Computed values

Cu2In2S3Te [#5], Ag replacing Cu, 1 in 8
functional: mBEEF
calculated largest energy gap near the Fermi level: 0.438 eV
calculated HOMO-LUMO energy gap ΔE_HL: 0.438 eV